Computed values

Within r2SCAN+rVV10, α-CsCl (Pm-3m) is found to have a calculated density of 4.10 g cm⁻³, a ΔE vs. competing phases of -361 meV atom⁻¹ and a cohesive energy (E_coh) of 3.39 eV per atom. As measured, it has a density of 3.988 g/cm³ (CsCl type) and a cohesive energy of 154 kcal/mol (298 K).
Al₂Pt₂Sr (P4/nmm, No. 129) was studied in DFT-r2SCAN, where its calculated density equals 8.94 g cm⁻³, its ΔE vs. competing phases equals 11 meV atom⁻¹, its cohesive energy (E_coh) equals 5.13 eV per atom and its DOS(EF) equals 0.47 per eV per atom.
Within DFT-r2SCAN, TiPdGe (P-62m) is found to have a calculated density of 8.08 g cm⁻³, a ΔE vs. competing phases of 30 meV atom⁻¹, a cohesive energy (E_coh) of 4.93 eV per atom and a DOS(EF) of 0.36 per eV per atom.
BeNb₂Ge (P2₁/m, No. 11) was studied in DFT-r2SCAN, where its calculated density equals 7.55 g cm⁻³, its cohesive energy (E_coh) equals 5.64 eV per atom and its DOS(EF) equals 0.222 per eV per atom.
Within DFT-r2SCAN, LiBe4 (P-3m1) is found to have a calculated density of 1.61 g cm⁻³, a ΔE vs. competing phases of 118 meV atom⁻¹, a cohesive energy (E_coh) of 3.24 eV per atom and a DOS(EF) of 0.14 per eV per atom.
PrB₄C₂ (I4/mmm, No. 139) was studied in DFT-r2SCAN, where its calculated density equals 5.62 g cm⁻³ and its DOS(EF) equals 0.114 per eV per atom.
YZnAl (P63mc) was studied in DFT-r2SCAN, where its calculated density equals 4.87 g cm⁻³, its ΔE vs. competing phases equals -14 meV atom⁻¹, its cohesive energy (E_coh) equals 3.59 eV per atom and its DOS(EF) equals 0.15 per eV per atom.
Within r2SCAN+rVV10, Na₂SiO₃ (sodium metasilicate) (Cmc2₁, No. 36) is found to have a calculated density of 2.68 g cm⁻³, a ΔE vs. competing phases of -52 meV atom⁻¹ and a cohesive energy (E_coh) of 5.19 eV per atom. When it is measured, the density is 2.61 g/cm³ (orthorhombic, 293 K).
AlBeRhLi (F4̄3m, No. 216) was studied in DFT-PBE, where its calculated density equals 4.97 g cm⁻³, its ΔE vs. competing phases equals 90 meV atom⁻¹, its cohesive energy (E_coh) equals 4.11 eV per atom and its DOS(EF) equals 0.36 per eV per atom.
Within r2SCAN+rVV10, GaZnON (P3m1, No. 156) is found to have a calculated density of 5.98 g cm⁻³ and a cohesive energy (E_coh) of 4.29 eV per atom.
K3Al2V3O12 (Ia-3d) was studied in DFT-r2SCAN, where its calculated density equals 3.48 g cm⁻³, its ΔE vs. competing phases equals 79 meV atom⁻¹ and its cohesive energy (E_coh) equals 5.54 eV per atom.
epsilon-niobium nitride (P6₃/mmc, No. 194) was studied in DFT-r2SCAN, where its calculated density equals 8.25 g cm⁻³, its ΔE vs. competing phases equals -99 meV atom⁻¹, its cohesive energy (E_coh) equals 6.94 eV per atom and its DOS(EF) equals 0.13 per eV per atom. Experiment gives NbN (B1 (NaCl), Fm-3m) a density of 8.43 g/cm³. Experiment gives NbN (phase not stated) a cohesive energy of 347 kcal/mol, or 7.52 eV per atom.
La₂CoMnO₆ (lanthanum cobalt manganite) (C2/m, No. 12) was studied in DFT-r2SCAN, where its calculated density equals 6.94 g cm⁻³, its ΔE vs. competing phases equals -22 meV atom⁻¹ and its cohesive energy (E_coh) equals 6.11 eV per atom.
MoLu₂O₆ (C2/c, No. 15) was studied in DFT-r2SCAN, where its calculated density equals 8.21 g cm⁻³, its ΔE vs. competing phases equals -31 meV atom⁻¹ and its cohesive energy (E_coh) equals 6.65 eV per atom.
Y2Zr2MoH6 (I4/mmm) was studied in DFT-PBEsol, where its calculated density equals 5.86 g cm⁻³ and its DOS(EF) equals 0.47 per eV per atom.
Rb₃GeS₃ (C2/m, No. 12) was studied in r2SCAN+rVV10, where its calculated density equals 2.94 g cm⁻³, its ΔE vs. competing phases equals 148 meV atom⁻¹ and its cohesive energy (E_coh) equals 3.34 eV per atom.
Within DFT-r2SCAN, Zn₃Ni₃Li₄ (R3m, No. 160) is found to have a calculated density of 5.51 g cm⁻³ and a DOS(EF) of 0.416 per eV per atom.
Pd2SbI2 (R3m) was studied in r2SCAN+rVV10, where its calculated density equals 7.43 g cm⁻³, its ΔE vs. competing phases equals 12 meV atom⁻¹, its cohesive energy (E_coh) equals 3.29 eV per atom and its DOS(EF) equals 0.40 per eV per atom.
Within r2SCAN+rVV10, BeNaAs (P6̄m2, No. 187) is found to have a calculated density of 3.15 g cm⁻³, a ΔE vs. competing phases of 25 meV atom⁻¹ and a cohesive energy (E_coh) of 3.19 eV per atom. In the lab, BeNaAs (Ni2In type, P63/mmc) shows a density of 3.16 g/cm³ (directly measured density).
Within DFT-r2SCAN, IrLuBa₂O₆ (Fm3̄m, No. 225) is found to have a calculated density of 8.62 g cm⁻³, a ΔE vs. competing phases of -32 meV atom⁻¹, a cohesive energy (E_coh) of 5.89 eV per atom and a DOS(EF) of 0.30 per eV per atom.
BiBaTe₃ (P4/nmm, No. 129) was studied in r2SCAN+rVV10, where its calculated density equals 6.75 g cm⁻³, its ΔE vs. competing phases equals 54 meV atom⁻¹, its cohesive energy (E_coh) equals 3.39 eV per atom and its DOS(EF) equals 0.35 per eV per atom.
Within r2SCAN+rVV10, GaGeTe (R-3m) is found to have a calculated density of 5.38 g cm⁻³ and a ΔE vs. competing phases of -2 meV atom⁻¹. Experiment gives it a density of 5.3 g/cm³ (rhombohedral, directly measured, below X-ray density).
BeLi₂SiS₄ (I4̄2m, No. 121) was studied in DFT-r2SCAN, where its calculated density equals 2.12 g cm⁻³, its ΔE vs. competing phases equals 51 meV atom⁻¹ and its cohesive energy (E_coh) equals 4.10 eV per atom.
KSbP2S6 (P21) was studied in r2SCAN+rVV10, where its calculated density equals 2.88 g cm⁻³ and its cohesive energy (E_coh) equals 3.51 eV per atom.